Calculated properties

Task: estimate the PET-OMat-S (machine-learned potential) result for tetragonal EuNiGe3 (No. 107).
Answer: average volume per atom 18.8 Å³/atom

Q: What does r2SCAN give for tetragonal AgScSe2 (No. 84)?
A: The bulk modulus B is 12 GPa.

Q: What does rVV10 give for orthorhombic CS2 (No. 62)?
A: The softest optical mode frequency at q = 0 (negative if unstable) is 25.16 cm⁻¹.

Task: estimate the PET-OMAD-S (machine-learned potential) result for Y3Rh2LiIn3 (P-62m).
Answer: Hill shear modulus 36.16 GPa, VRH Young's modulus 93.96 GPa, elastic stiffness constant C11 123.6 GPa, elastic stiffness constant C12 52.15 GPa, elastic stiffness constant C13 63.76 GPa and elastic stiffness constant C33 97.33 GPa